DFT results

Compound	Symmetry	System	Method	Remark	Result
perovskite SrZrO$_3$ with 1 Zn and 2 Ta both substituting for Zr per 8 formula units	-	lowest arrangement found, stress-free, space group P-1	r2SCAN+rVV10	not checked against measurements	average Zr–ligand bond length 2.091 Å; shortest bond distance involving zirconium 2.056 Å; effective CN of Zr atoms 6; greatest distance of any Zr atom from its ideal site 0.00 Å; greatest distance of any O atom from its ideal site 0.51 Å
homogeneous gas-phase protolytic reaction between GeH$_4$ and CH$_3$C(O)OH producing GeH$_3$OC(CH$_3$)(O) and H$_2$	-	-	r2SCAN-D4//ωB97X-D3(BJ)	the same calculation in ωB97M-V missed its lab check on activation energies	enthalpy barrier at 298 K with respect to the free reactants on the singlet potential energy surface 127.0 kJ/mol
the reaction SiH4* → SiH3* + H* on Mo(110) precovered with 2.3 acac per nm²	-	1.75 nm² cell, acac: acetylacetonate	optB88-vdW//rev-vdW-DF2	not checked against measurements; an adsorbed state may be short-lived; it may split as it lands; the layer has a lower arrangement that the search missed	reaction energy at infinite separation of the adsorbed species -0.21 eV
Ag monomer at a close-packed step on Nb(110)	-	-	transition-state theory on PBEsol	the same calculation in r2SCAN+rVV10 missed its lab check on barriers	ledge-diffusion hop rate per path along the step bottom at 25 °C 3.1e+07 s⁻¹; ledge-diffusion hop rate per path along the step bottom at 100 °C 2.8e+08 s⁻¹; ledge-diffusion hop rate per path along the step bottom at 250 °C 3.3e+09 s⁻¹; ledge-diffusion hop rate per path along the step bottom at 400 °C 1.3e+10 s⁻¹
[Co(C$_3$H$_2$O$_4$)$_2$(H$_2$O)$_2$]⁻ anion in water	-	octahedral, singlet, ligand bound by 4 carboxyl O; ligand, in any protonation state: malonate	ωB97M-V/SMD//B3LYP-D4 with no outer waters	-	smallest Wiberg index between cobalt and a coordinated carboxyl oxygen 0.38; highest Co–O(carboxyl) Wiberg bond order 0.45; Co–O(H2O) WBI 0.27
Os$_2$Al$_3$	I4/mmm, #139	freestanding (101) thin film (t = 1.88 nm), 31 atomic layers, both faces Al-terminated and cut 0.59 Å above the next Al layer	PBEsol on rescaled r2SCAN geometries	not checked against measurements	formation energy per atom relative to the bulk compound at 0 K (chemical potential of excess atoms taken from aluminum metal) 0.172 eV/atom; surface energy per nominal area at 0 K (excess atoms referenced to Al metal) 1.90 J/m2
silicon adatom on the molybdenum/silicon-terminated (103) face of MoSi$_2$ (C11b)	-	ideal cut	PBEsol + transition-state theory with r2SCAN vibrations	the same calculation in r2SCAN missed its lab check on pure metals' adatoms; this ideal face wouldn't be stable in equilibrium	base-10 logarithm of the defect diffusion coefficient (cm²/s) parallel to [010] at 300 °C -7.9
HfZrO4	Pc	N on O's site next to Y on Hf's site, polar orthorhombic phase, Hf and Zr in alternate (001) planes, charge +3, spin 1/2, on the O site with 2 Hf and 1 Zr at a mean 2.11 Å, about C1 symmetry, nucleus: Hf with 7 O at 2.07 to 2.34 Å, 3.19 Å from the atom with the most spin	hybrid DFT (HSE06)	-	net spin within the atom's Voronoi cell 0.008 electrons; spin-up minus spin-down s occupation in the atom's PAW sphere 0.001 electrons; local p-channel spin population (PAW-sphere projection) 0.001 electrons; d-orbital spin population in the atom's PAW sphere 0.004 electrons
the gas-phase dissociation Se(tBu)2⁻ (in loosely held pieces) → Se(tBu) + tBu⁻	-	-	ωB97M-V//ωB97X-D3(BJ)	not checked against measurements; the ion is at best metastable	E$_{diss}$ at 0 K 2.26 eV
Si(100)-(2×1) with 0.5 ML OH and 0.5 ML H (one of each on every dimer, OH all on one side of the row)	-	band of the symmetric Si-C stretch of CH3 bonded to Si (mixed with the symmetric Si-O stretch of O bonded to two Si; one mode per cell) at the reacting site after the step O-H* + SiMe3(NMe2) → O-SiMe3* + HNMe2, 1.2 nm² cell	r2SCAN+rVV10	the product may have lower forms	band position (harmonic approximation) 652 cm⁻¹; harmonic frequency with H replaced by D 580 cm⁻¹
otherwise clean GaN(10$\bar{1}$0) surface	-	reaction C2H5* + H* → C2H6(g) (recombinative desorption) at two top atoms that face each other across a trough (Ga-C2H5 and N-H), 1.32 nm² cell	transition-state theory on HSE06-D3(BJ)//r2SCAN+rVV10	r2SCAN+rVV10 missed its lab check on barriers	log10 k (s⁻¹) for barrier crossing from the initial state of the path, 700 °C 5.5; log10 k (s⁻¹) for barrier crossing from the initial state of the path, 900 °C 6.8; log10 k (s⁻¹) for barrier crossing from the initial state of the path, 1100 °C 7.7
m-ZrO$_2$(010) with TiN(001) top and bottom electrodes and 5.5 additional O atoms per nm²	-	O atom (bonded to 2 Zr at 1.99 to 2.18 Å and 1 La at 2.19 Å; bonded to the added La; 2.6 Å into the monoclinic ZrO2(010) from the electrode's outer plane) at La on Ti's site (0.6 Å outside the electrode's outer plane) in a stack	r2SCAN ΔSCF	atoms' shifts narrowly missed their lab check; one small model of the interface	change in the same atom's O 1s binding energy on introducing the defect 0.01 eV
TiN(111), with a full layer of O in the places of the next N, and H on one O in three	-	band of the bend of OH bonded to three Ti (mixed with the symmetric Ti-O stretch of O bonded to three Ti; the higher in wavenumber of 2 such; 3 modes per cell), 0.9 nm² cell	r2SCAN+rVV10	an idealized termination	contrib. of named motion to band 54 %
amorphous In-Zn oxide (In:Zn = 5:1)	-	In atom (bonded to 5 O; to 6 O without the defect; 2.52 Å from the defect) at an O vacancy (charge +2; the missing O was bonded to 4 In; nearest metals In at 2.4 Å, In at 2.4 Å, In at 2.5 Å, In at 2.6 Å and Zn at 3.7 Å)	DFT (r2SCAN)	such values missed their lab check, which had only other elements; a learned potential made the glass	¹¹⁵In NQCC (C_Q) 296 MHz; η (EFG) 0.87
reaction Ru(CH2CHCHCH2)(PhEt)* → Ru(CH2CHCHCH2)* + PhEt* on Ru(10-11)	-	PhEt: ethylbenzene	harmonic transition-state theory on r2SCAN+rVV10//rev-vdW-DF2	the same calculation in rev-vdW-DF2 missed its lab check on barriers; an adsorbate's ring lies on the surface, and has nearly left its metal	log10 of the forward rate constant in s⁻¹ at 200 °C 11.9; log10 of the forward rate constant in s⁻¹ at 300 °C 12.0; log10 of the forward rate constant in s⁻¹ at 400 °C 12.0
amorphous oxide with a metal composition of In:Ga:Zn = 5:1:6	-	O atom (bonded to 1 In and 3 Zn; 2.79 Å from the defect) at interstitial H (charge -1; as H on metal; nearest metals Zn at 1.6 Å, Zn at 1.7 Å, In at 3.1 Å, In at 3.4 Å and Zn at 3.4 Å)	DFT (r2SCAN)	such values missed their lab check; a learned potential made the glass; usually not the lowest form at this charge; includes a lasting rearrangement of the glass	electric quadrupole coupling constant C_Q of the O-17 nucleus 3.96 MHz; η (EFG) 0.59
clean Cu(110)	-	ordered monolayer of the phosphonic acid C6H7O3P (R-PO(OH)2 → RPO3H* + ½ H2, R = phenyl), 3.72 molecules per nm², 1 per cell	rev-vdW-DF2	this kind of calculation missed its lab check	monolayer height, measured from the uncoated surface's highest atom to the molecules' highest atom with H omitted 6.3 Å
a-In-Ga-O (cation ratio In:Ga = 1:1)	-	O atom (bonded to 2 In and 1 Ga; to 3 In and 1 Ga without the defect; 3.85 Å from the defect) at interstitial H (charge -1; as H on metal; nearest metals Ga at 1.6 Å, In at 2.0 Å, Ga at 2.7 Å, In at 2.7 Å and Ga at 3.3 Å)	DFT (r2SCAN)	not checked against measurements; a learned potential made the glass; usually not the lowest form at this charge; without the cell's charged background, about 0.2 eV higher per unit of positive charge; with the core hole its sign may differ	ΔE$_B$(O 1s, initial state) with respect to the pristine-film O average -0.51 eV; O 1s BE shift (initial state only, same atom, defective minus pristine) -0.14 eV
h-boron nitride	P6$_3$/mmc, #194	pair made of a B-on-N antisite defect and Al incorporated on the B sublattice, at the measured lattice, charge -1, spin 1/2, about Cs symmetry, nucleus: N with 3 B at 1.42 to 1.53 Å, 2.62 Å from the atom with the most spin, mean of 2 alike	hybrid DFT (HSE06)	-	a$_{iso}$(¹⁴N) 6.55 MHz; ¹⁴N dipolar HFCC A$_{dip}$ (A∥ = A$_{iso}$ + 2A_dip) 1.36 MHz; ¹⁴N NQCC -0.80 MHz; quadrupole asymmetry parameter 0.43; net spin within the atom's Voronoi cell 0.024 electrons; spin-up minus spin-down s occupation in the atom's PAW sphere 0.002 electrons
wurtzite aluminum nitride	-	Pd incorporated on the Al sublattice, charge +2, spin 1/2, about Cs symmetry, nucleus: Al with 4 N at 1.87 to 1.96 Å, 3.21 Å from the atom with the most spin, mean of 2 alike	hybrid DFT (HSE06)	-	²⁷Al C$_Q$ 6.37 MHz; quadrupole asymmetry parameter 0.42; net spin within the atom's Voronoi cell 0.002 electrons; local p-channel spin population (PAW-sphere projection) 0.001 electrons
α-cristobalite SiO2(101) with 4.9 single silanols per nm²	-	band of the symmetric Si-C stretch of CH3 bonded to Si (mixed with the symmetric Si-O stretch of O bonded to two Si; one mode per cell) at the reacting site before the step O-SiMe3* + MgCp2 → O-Mg(C5H5)* + Si(C5H5)Me3 (earlier: SiMe3(NMe2) binds at O-H and loses NMe2 as HNMe2), 1.6 nm² cell	DFT (PBEsol)	not checked against measurements; less sure, as it couples to atoms that were held	absolute IR intensity A per cell (E-field perpendicular to the surface) 4.9 km/mol
SnF4(001)	-	reaction SnI2* + F* + HI(g) → SnI3* + HF(g) at a top Sn atom (originally bonded to 6 F), 1.65 nm² cell	HSE06-D3(BJ)//r2SCAN+rVV10	not checked against measurements; a state may be metastable	ΔE$_{uptake}$ of the ligand -0.09 eV
HfO$_2$($\bar{1}$11) (monoclinic, hydroxylated, 2.3 terminal OH + 2.3 bridging OH + 2.3 H$_2$O per nm²)	-	surface Hf atom (bonded to 6 O, and to O of the adsorbate; 2.0 Å below the adsorbate-free surface's top heavy atom) beside adsorbed atomic O, coverage 0.76 per nm²	HSE06 ΔSCF on r2SCAN+rVV10 geometries	its lab check passed, but had no case like this; its calibration, in a metal, may not carry over; less sure for a transition metal in a compound	binding energy E$_b$ of the hafnium 4f7/2 level with respect to the vacuum level of the surface without adsorbates (calibrated to one measured line) 20.91 eV
Ru_Al substitutional defect at the coincidence interface between RhAl(110) and O-terminated SiO$_2$(0001) (α-quartz)	-	substituting on the most compressed Al site, one solute atom per 1.25 nm², matched at 10:6 surface cells, rotated by 0°, SiO2 strained by 0.9% and -1.1%	DFT (r2SCAN)	not checked against measurements; an idealized interface, with no sites tried inside the SiO2; the partner has distorted	segregation energy from substitutional solution in the RhAl bulk (negative when the solute is bound) 1.97 eV